First-principles data

melt-quenched amorphous InGaZnO4 (quench rate 3 K/ps), Zn atom (bonded to 4 O; 3.51 Å from the defect) at an O vacancy (charge +2; the missing O was bonded to 1 In and 2 Ga; nearest metals Ga at 2.4 Å, Zn at 2.7 Å, Ga at 2.7 Å, In at 2.8 Å and Zn at 2.8 Å) by r2SCAN meta-GGA (remark: not checked against measurements; a learned potential made the glass; without the cell's charged background, about 0.2 eV higher per unit of positive charge; with the core hole its sign may differ) => Zn 1s BE shift (initial state only) vs. mean Zn BE of the defect-free film 0.30 eV, initial-state contribution to the Zn 1s binding energy shift, referenced to the same atom with no defect present 0.09 eV
In-Ga-Zn oxide (amorphous, 2:1:1 metal atomic ratio), Zn atom (bonded to 4 O; to 5 O without the defect; 2.29 Å from the defect) at an O vacancy holding one H (charge -1; as H on metal; the missing O was bonded to 1 In, 1 Ga and 2 Zn; nearest metals In at 1.8 Å, Zn at 2.0 Å, Zn at 2.3 Å, Ga at 2.7 Å and Ga at 3.5 Å) by r2SCAN meta-GGA (remark: not checked against measurements; a learned potential made the glass; it may ionize in a larger cell; metals trap two of the electrons, and in HSE06 such forms are almost never as stable as charge +1; without the cell's charged background, about 0.2 eV higher per unit of positive charge; with the core hole its sign may differ) => Zn 1s BE shift (initial state only) vs. mean Zn BE of the defect-free film 0.26 eV, initial-state contribution to the Zn 1s binding energy shift, referenced to the same atom with no defect present 0.55 eV
amorphous oxide of In and Zn in the atomic ratio 1:5, Zn atom (bonded to 3 O; to 4 O without the defect; 3.43 Å from the defect) at an O vacancy holding one H (charge -1; as H on metal; the missing O was bonded to 4 Zn; nearest metals Zn at 1.8 Å, Zn at 1.9 Å, Zn at 2.2 Å, Zn at 2.8 Å and Zn at 3.4 Å) by r2SCAN meta-GGA (remark: not checked against measurements; a learned potential made the glass; it may ionize in a larger cell; metals trap two of the electrons, and in HSE06 such forms are almost never as stable as charge +1; without the cell's charged background, about 0.2 eV higher per unit of positive charge; with the core hole its sign may differ) => Zn 1s BE shift (initial state only) vs. mean Zn BE of the defect-free film 1.03 eV, initial-state contribution to the Zn 1s binding energy shift, referenced to the same atom with no defect present 0.75 eV
amorphous oxide of In and Zn in the atomic ratio 1:3, Zn atom (bonded to 4 O; 2.86 Å from the defect) at an O vacancy (charge 0; the missing O was bonded to 3 In and 1 Zn; nearest metals In at 2.0 Å, In at 2.0 Å, In at 2.7 Å, Zn at 2.7 Å and Zn at 2.9 Å) by r2SCAN meta-GGA (remark: not checked against measurements; a learned potential made the glass; it may ionize in a larger cell; with the core hole its sign may differ) => Zn 1s BE shift (initial state only) vs. mean Zn BE of the defect-free film 0.47 eV, initial-state contribution to the Zn 1s binding energy shift, referenced to the same atom with no defect present 0.01 eV
In-Ga-Zn oxide (amorphous, 5:1:6 metal atomic ratio), Zn atom (bonded to 5 O; to 4 O without the defect; 2.34 Å from the defect) at an O vacancy holding two H (charge +2; as one H on metal and a hydroxyl; the missing O was bonded to 1 In and 3 Zn; nearest metals Zn at 1.8 Å, In at 2.0 Å, Zn at 2.4 Å, Zn at 2.4 Å and In at 3.6 Å) by r2SCAN meta-GGA (remark: not checked against measurements; a learned potential made the glass; includes a lasting rearrangement of the glass; without the cell's charged background, about 0.2 eV higher per unit of positive charge; with the core hole its sign may differ) => Zn 1s BE shift (initial state only) vs. mean Zn BE of the defect-free film -0.11 eV, initial-state contribution to the Zn 1s binding energy shift, referenced to the same atom with no defect present -0.11 eV
In-Ga-Zn oxide (amorphous, 1:3:6 metal atomic ratio), Zn atom (bonded to 4 O; 3.81 Å from the defect) at an O vacancy holding two H (charge 0; as two H on metals; the missing O was bonded to 1 Ga and 3 Zn; nearest metals Zn at 2.0 Å, Zn at 2.1 Å, Ga at 2.6 Å, Zn at 2.8 Å and Zn at 3.3 Å) by r2SCAN meta-GGA (remark: not checked against measurements; a learned potential made the glass; with the core hole its sign may differ) => Zn 1s BE shift (initial state only) vs. mean Zn BE of the defect-free film 0.33 eV, initial-state contribution to the Zn 1s binding energy shift, referenced to the same atom with no defect present 0.53 eV
In-Ga-Zn oxide (amorphous, 3:1:2 metal atomic ratio), Zn atom (bonded to 4 O; 2.51 Å from the defect) at an O vacancy (charge +2; the missing O was bonded to 1 In and 3 Zn; nearest metals Zn at 2.2 Å, In at 2.3 Å, Zn at 2.5 Å, Zn at 2.5 Å and Zn at 3.4 Å) by r2SCAN meta-GGA (remark: not checked against measurements; a learned potential made the glass; without the cell's charged background, about 0.2 eV higher per unit of positive charge; with the core hole its sign may differ) => Zn 1s BE shift (initial state only) vs. mean Zn BE of the defect-free film 0.60 eV, initial-state contribution to the Zn 1s binding energy shift, referenced to the same atom with no defect present 0.69 eV
In-Ga-Zn oxide (amorphous, 4:2:3 metal atomic ratio), Zn atom (bonded to 4 O; 3.03 Å from the defect) at interstitial H (charge -1; as H on metal; nearest metals In at 2.0 Å, In at 2.0 Å, In at 2.3 Å, Zn at 3.0 Å and Zn at 3.0 Å) by r2SCAN meta-GGA (remark: not checked against measurements; a learned potential made the glass; usually not the lowest form at this charge; includes a lasting rearrangement of the glass; without the cell's charged background, about 0.2 eV higher per unit of positive charge; with the core hole its sign may differ) => Zn 1s BE shift (initial state only) vs. mean Zn BE of the defect-free film -0.04 eV, initial-state contribution to the Zn 1s binding energy shift, referenced to the same atom with no defect present -0.57 eV